compound	space group	case	functional	remark	result
rutile GeO2	P42/mnm	N on O's site, net spin 1 μB at charge +2 and 0 μB at charge +1, in a metastable form at charge +2	r²SCAN	one charge is never the lowest (negative U); one charge would lose its carrier to a band; such values missed their lab check	accepting-mode phonon energy ħΩ for charge state +2, along the +2/+1 configuration coordinate 35 meV; ΔE_rel at q = +1, initial geometry q = +2 2.02 eV; Huang–Rhys factor S for relaxation in charge state +1 from the geometry of charge state +2 36; accepting-mode phonon energy ħΩ for charge state +1, along the +2/+1 configuration coordinate 51 meV; emission FWHM at 0 K for electron capture in charge state +2 0.68 eV
ordered Hf0.5Zr0.5O2	Pc	point defect La_Hf, spin state with total moment 2 μB for defect charge +1 and 1 μB for defect charge 0	r²SCAN	the same atoms are lower as another defect; such values missed their lab check	accepting-mode phonon energy ħΩ for charge state +1, along the +1/0 configuration coordinate 23 meV; ΔE_rel at q = 0, initial geometry q = +1 0.88 eV; Huang–Rhys factor S for relaxation in charge state 0 from the geometry of charge state +1 24; accepting-mode phonon energy ħΩ for charge state 0, along the +1/0 configuration coordinate 29 meV; emission FWHM at 0 K for electron capture in charge state +1 0.41 eV
monoclinic ZrO2	P2_1/c	point defect Zn_Zr, spin state with total moment 2 μB for defect charge +2 and 1 μB for defect charge +1	r²SCAN	the same atoms are lower as another defect; one charge is never the lowest (negative U); such values missed their lab check	accepting-mode phonon energy ħΩ for charge state +2, along the +2/+1 configuration coordinate 27 meV; ΔE_rel at q = +1, initial geometry q = +2 1.00 eV; Huang–Rhys factor S for relaxation in charge state +1 from the geometry of charge state +2 24; accepting-mode phonon energy ħΩ for charge state +1, along the +2/+1 configuration coordinate 34 meV; emission FWHM at 0 K for electron capture in charge state +2 0.47 eV
diamond cubic Si	-	point defect O_Si, spin state with total moment 1 μB for defect charge +1 and 0 μB for defect charge 0	HISS	it has rearranged away from the named sites; a lower electronic state was found; one vibration describes it poorly; such values missed their lab check	accepting-mode phonon energy ħΩ for charge state +1, along the +1/0 configuration coordinate 19 meV; Huang–Rhys factor S for relaxation in charge state 0 from the geometry of charge state +1 28; accepting-mode phonon energy ħΩ for charge state 0, along the +1/0 configuration coordinate 13 meV; emission FWHM at 0 K for electron capture in charge state +1 0.11 eV
cubic ZnSe	-	point defect As_Se, spin state with total moment 0 μB for defect charge +1 and 1 μB for defect charge 0	HSE06	one vibration describes it poorly; such values missed their lab check	accepting-mode phonon energy ħΩ for charge state +1, along the +1/0 configuration coordinate 19 meV; Huang–Rhys factor S for relaxation in charge state 0 from the geometry of charge state +1 130; accepting-mode phonon energy ħΩ for charge state 0, along the +1/0 configuration coordinate 18 meV
anatase TiO2	I41/amd	N on O's site, net spin 1 μB at charge +4 and 2 μB at charge +3, in a metastable form at charge +4	r²SCAN	it has rearranged away from the named sites; one charge is never the lowest (negative U); one vibration describes it poorly; such values missed their lab check	accepting-mode phonon energy ħΩ for charge state +4, along the +4/+3 configuration coordinate 87 meV; accepting-mode phonon energy ħΩ for charge state +3, along the +4/+3 configuration coordinate 36 meV
zinc-blende GaP	F-43m	point defect Co_Ga, spin state with total moment 2 μB for defect charge 0 and 3 μB for defect charge -1	HISS	depends on the cell's size; such values missed their lab check	accepting-mode phonon energy ħΩ for charge state 0, along the 0/-1 configuration coordinate 19 meV; ΔE_rel at q = -1, initial geometry q = 0 0.07 eV; Huang–Rhys factor S for relaxation in charge state -1 from the geometry of charge state 0 2.5; accepting-mode phonon energy ħΩ for charge state -1, along the 0/-1 configuration coordinate 23 meV; emission FWHM at 0 K for electron capture in charge state 0 0.12 eV
beta-Si3N4	P63/m	vacancy of Si next to interstitial H, net spin 1 μB at charge 0 and 0 μB at charge -1	HSE06	such values missed their lab check	accepting-mode phonon energy ħΩ for charge state 0, along the 0/-1 configuration coordinate 69 meV; ΔE_rel at q = -1, initial geometry q = 0 0.91 eV; Huang–Rhys factor S for relaxation in charge state -1 from the geometry of charge state 0 11; accepting-mode phonon energy ħΩ for charge state -1, along the 0/-1 configuration coordinate 77 meV; emission FWHM at 0 K for electron capture in charge state 0 0.67 eV
monoclinic HfO2	P21/c	Mg on Hf's site next to Ti on Hf's site, net spin 0 μB at charge 0 and 1 μB at charge -1, in a metastable form at charge 0	DD-r2SCAN	may be a broken-symmetry spin state; one charge is never the lowest (negative U); such values missed their lab check	accepting-mode phonon energy ħΩ for charge state 0, along the 0/-1 configuration coordinate 25 meV; ΔE_rel at q = -1, initial geometry q = 0 1.23 eV; Huang–Rhys factor S for relaxation in charge state -1 from the geometry of charge state 0 38; accepting-mode phonon energy ħΩ for charge state -1, along the 0/-1 configuration coordinate 27 meV
wurtzite BeO	-	point defect Li_Be, spin state with total moment 2 μB for defect charge +1 and 1 μB for defect charge 0	HSE06	such values missed their lab check	accepting-mode phonon energy ħΩ for charge state +1, along the +1/0 configuration coordinate 75 meV; ΔE_rel at q = 0, initial geometry q = +1 1.10 eV; Huang–Rhys factor S for relaxation in charge state 0 from the geometry of charge state +1 11; accepting-mode phonon energy ħΩ for charge state 0, along the +1/0 configuration coordinate 92 meV; emission FWHM at 0 K for electron capture in charge state +1 0.67 eV
rutile SnO2	-	point defect In_Sn, spin state with total moment 2 μB for defect charge +1 and 1 μB for defect charge 0	DD-r2SCAN	such values missed their lab check	accepting-mode phonon energy ħΩ for charge state +1, along the +1/0 configuration coordinate 26 meV; ΔE_rel at q = 0, initial geometry q = +1 1.38 eV; Huang–Rhys factor S for relaxation in charge state 0 from the geometry of charge state +1 41; accepting-mode phonon energy ħΩ for charge state 0, along the +1/0 configuration coordinate 29 meV; emission FWHM at 0 K for electron capture in charge state +1 0.53 eV
rhombohedral LaAlO3	R-3c	point defect N_O, spin state with total moment 1 μB for defect charge +4 and 0 μB for defect charge +3	HSE06	it has rearranged away from the named sites; such values missed their lab check	accepting-mode phonon energy ħΩ for charge state +4, along the +4/+3 configuration coordinate 31 meV; ΔE_rel at q = +3, initial geometry q = +4 1.59 eV; Huang–Rhys factor S for relaxation in charge state +3 from the geometry of charge state +4 38; accepting-mode phonon energy ħΩ for charge state +3, along the +4/+3 configuration coordinate 37 meV; emission FWHM at 0 K for electron capture in charge state +4 0.62 eV
alpha-Al2O3	R-3c	Be on Al's site, net spin 2 μB at charge +1 and 1 μB at charge 0	HSE06	such values missed their lab check	accepting-mode phonon energy ħΩ for charge state +1, along the +1/0 configuration coordinate 58 meV; ΔE_rel at q = 0, initial geometry q = +1 1.27 eV; Huang–Rhys factor S for relaxation in charge state 0 from the geometry of charge state +1 17; accepting-mode phonon energy ħΩ for charge state 0, along the +1/0 configuration coordinate 63 meV; emission FWHM at 0 K for electron capture in charge state +1 0.63 eV
bixbyite In2O3	-	point defect Ca_In, In sublattice position coordinated by 6 O atoms, mean separation 2.18 Å, total spin magnetization 1 μB (charge state 0), 0 μB (charge state -1)	HISS	the same atoms are lower as another defect; such values missed their lab check	accepting-mode phonon energy ħΩ for charge state 0, along the 0/-1 configuration coordinate 26 meV; ΔE_rel at q = -1, initial geometry q = 0 1.48 eV; Huang–Rhys factor S for relaxation in charge state -1 from the geometry of charge state 0 42; accepting-mode phonon energy ħΩ for charge state -1, along the 0/-1 configuration coordinate 33 meV; emission FWHM at 0 K for electron capture in charge state 0 0.52 eV
diamond-cubic Ge	-	(Sn_Ge + N_Ge) complex, spin state with total moment 1 μB for defect charge 0 and 0 μB for defect charge -1	r²SCAN	one vibration describes it poorly; such values missed their lab check	accepting-mode phonon energy ħΩ for charge state 0, along the 0/-1 configuration coordinate 23 meV; Huang–Rhys factor S for relaxation in charge state -1 from the geometry of charge state 0 1.5; accepting-mode phonon energy ħΩ for charge state -1, along the 0/-1 configuration coordinate 15 meV
InGaZnO4	P2/m	vacancy of In next to interstitial H, with its cations ordered, on the In site with 6 O neighbours at a mean 2.19 Å, net spin 2 μB at charge +2 and 1 μB at charge +1	HSE06	the same atoms are lower as another defect; one vibration describes it poorly; such values missed their lab check	accepting-mode phonon energy ħΩ for charge state +2, along the +2/+1 configuration coordinate 15 meV; Huang–Rhys factor S for relaxation in charge state +1 from the geometry of charge state +2 74; accepting-mode phonon energy ħΩ for charge state +1, along the +2/+1 configuration coordinate 25 meV
zinc-blende GaAs	F-43m	O on As's site, net spin 1 μB at charge 0 and 0 μB at charge -1	HSE06	one charge is never the lowest (negative U); one vibration describes it poorly; such values missed their lab check	accepting-mode phonon energy ħΩ for charge state 0, along the 0/-1 configuration coordinate 14 meV; Huang–Rhys factor S for relaxation in charge state -1 from the geometry of charge state 0 28; accepting-mode phonon energy ħΩ for charge state -1, along the 0/-1 configuration coordinate 18 meV